DFT results

| crystal | case | functional | remark | length of the breaking Ni-O bond in the transition state [Å] | absolute value of the transition-state imaginary frequency, frozen slab [1/cm] | net charge on the adsorbate at the saddle point (Bader partitioning) [e] | ΔE_ZPE‡ for the forward reaction [eV] |
|---|---|---|---|---|---|---|---|
| reaction Ni(dmap)2* → Ni(dmap)* + dmap* on Al/Ni-terminated NiAl(110) precovered with 4.9 C2H5 per nm² | 1.64 nm² cell, dmap: 1-dimethylamino-2-propoxide | rev-vdW-DF2 | the layer rearranges into a higher form than its reference, and a lower one may exist; the saddle is mainly another motion than the bond's breaking; DFT didn't follow the whole path | 1.93 | 88 | -0.43 | -0.05 |